First-principles data

* Si (Fd-3m), interstitial Al at the 30° Shockley partial, Burgers vector 1/6⟨112⟩, line along ⟨110⟩, glide plane (111), core structure: glide set, with its core atoms paired along the line, one defect per 15.4 Å of line: HSE06 on r2SCAN geometries (remark: the same calculation in r2SCAN missed its lab check) segregation energy to the dislocation with E_F at VBM + 0.16 eV, sign chosen so that positive means attraction 1.26 eV, segregation energy to the dislocation with E_F at VBM + 1.11 eV, sign chosen so that positive means attraction 1.51 eV
* reaction H2O + SiH2(OH)(PH2) → SiH2(OH)2 + PH3 in aqueous solution, undissociated molecules at 1 mol/L in pure water, no explicit solvent: DLPNO-CCSD(T)/CBS//B3LYP-D4 plus ωB97M-V/SMD solvation (remark: checked against only a few measurements) ΔG at 25 °C -85.4 kJ/mol
* amorphous SiO2 surface bearing 4.1 OH groups per nm², reaction O-H* + MoO2Cl2 → O-MoO2Cl* + HCl at a full inhibitor layer of 1,2,4-triazole (bound by triazole + OH* → C2H2N3* + H2O; 3.4 per nm²), less one molecule per cell,, 1.45 nm² cell: HSE06-D3(BJ)//r2SCAN+rVV10 (remark: not checked against measurements; one patch of a glass that a learned potential made; the slab has a lower form) transition-state energy referenced to the reactants at infinite separation -0.19 eV, activation barrier relative to the adsorbed state 0.91 eV, reaction energy from the separated reactants to the separated products 0.02 eV
* β-Si3N4(0001) with 6.0 OH and 6.0 NH per nm², reaction O-H* + Hf(NMe2)4 → O-Hf(NMe2)3* + HNMe2 (Hf(NMe2)4 = tetrakis(dimethylamido)hafnium) at a full inhibitor layer of bis(dimethylamino)dimethylsilane (bound by SiMe2(NMe2)2 + H* → SiC4H12N* + C2H7N; 2.0 per nm²), 1.50 nm² cell: ωB97M-V//r2SCAN+rVV10 (remark: not checked against measurements; a higher saddle may lie on the way; from a constrained structure, not a true saddle; the slab has a lower form) transition-state energy referenced to the reactants at infinite separation 1.61 eV, activation barrier relative to the adsorbed state 2.26 eV, shift of the transition-state energy by the inhibitor, inhibited less uninhibited surface, each at its best site 2.47 eV
* cubic InP (#216), slip by 1/2[1-10] on the (111) plane, in the shuffle set, with 10×10²⁰ free electrons per cm³: HSE06 on r2SCAN geometries (remark: not checked against measurements) γ_usf with in-plane atomic positions held fixed and relaxation along the plane normal 808 mJ/m²
* orthorhombic RhSi (#62), freestanding 0.32 nm (001) film, 4 atomic layers, both faces Si-terminated and cut 0.93 Å above the next Rh layer: PBEsol on rescaled r2SCAN geometries (remark: not checked against measurements; the relaxation wasn't fully converged) energy per atom relative to the bulk crystal at 0 K 1.281 eV per atom, excess energy per unit nominal surface area at 0 K 2.41 J m⁻²
* amorphous InGaZnO4 of low density (5.53 g/cm³), O atom (neighbours Ga at 1.82 Å (which has 4 O), Zn at 1.96 Å (4 O), In at 2.05 Å (5 O); 3.49 Å from the defect) at an O vacancy holding one H (charge +1; as H on metal; the missing O was bonded to 1 Ga and 2 Zn; nearest metals Ga at 1.7 Å, Zn at 1.8 Å, Zn at 2.4 Å, Zn at 3.3 Å and Zn at 3.4 Å): HSE06 ΔSCF on r2SCAN geometries (remark: not checked against measurements; a learned potential made the glass; without the cell's charged background, about 0.2 eV higher per unit of positive charge) ΔE_B(O 1s) with respect to the pristine-film O average 0.00 eV
* amorphous mixed oxide of indium, gallium and zinc in the atomic proportions 1:2:1, In atom (bonded to 5 O; 3.77 Å from the defect) at an O vacancy holding one H (charge -1; as H on metal; the missing O was bonded to 1 In, 2 Ga and 1 Zn; nearest metals Ga at 1.8 Å, In at 2.0 Å, In at 2.2 Å, Zn at 2.5 Å and In at 3.2 Å): HSE06 on r2SCAN geometries (remark: such values missed their lab check, which had only other elements; a learned potential made the glass; the structure isn't a minimum in HSE06; metals trap two of the electrons, and in HSE06 such forms are almost never as stable as charge +1) ¹¹⁵In NQCC (C_Q) -268 MHz
* amorphous mixed oxide of indium, gallium and zinc in the atomic proportions 1:1:4, O atom (bonded to 1 Ga and 2 Zn; 1.71 Å from the defect) at interstitial H (charge +1; as a hydroxyl; nearest metals Zn at 2.3 Å, Ga at 2.5 Å, Zn at 2.5 Å, In at 2.6 Å and Zn at 2.9 Å): r2SCAN (remark: not checked against measurements; a learned potential made the glass; includes a lasting rearrangement of the glass; without the cell's charged background, about 0.2 eV higher per unit of positive charge; with the core hole its sign may differ) initial-state contribution to the O 1s binding energy shift from the average over O atoms in the defect-free film 0.06 eV, initial-state O 1s core-level binding energy shift relative to the same atom in the defect-free structure 0.53 eV
* F-covered monoclinic HfO2(-111), 18.3 F atoms/nm², reaction Hf* + F* + Hacac(g) → Hf(acac)* + HF(g) at a top Hf atom (originally bonded to already come out onto the surface, 6.3 Å from its site, and has 6 F), in a rebuilt form of the surface, 1.31 nm² cell: r2SCAN+rVV10 (remark: not checked against measurements; the surface has many rebuilt forms, and lower ones may exist; the surface is metastable, as it has a lower form) energy of reaction for ligand uptake -1.07 eV
* one C atom replacing one Si atom 0.4 Å under the Si-terminated (10-12) face of TaSi2, C relaxes off the site: rev-vdW-DF2 (remark: this method missed its lab check on pure metals) ΔE_sub for C replacing Si, with μ(C) = E(CH4, gas) − 2 E(H2, gas) and μ(Si) = E(solid Si) per atom 3.20 eV, impurity segregation energy, E(this site) − E(same site type 4.2 Å deep) -0.89 eV
* TiN(111), with a full layer of F in the places of the next N, reaction F* + aniline → NHPh* + HF, 0.93 nm² cell, gas at 10 Pa: transition-state theory on r2SCAN+rVV10 (remark: this method missed its lab check on sticking probabilities) log10(net TOF / s⁻¹) at 150 °C, without competing reactions -22.5, log10(net TOF / s⁻¹) at 250 °C, without competing reactions -18.4, log10(net TOF / s⁻¹) at 350 °C, without competing reactions -15.6, log10(net TOF / s⁻¹) at 450 °C, without competing reactions -13.6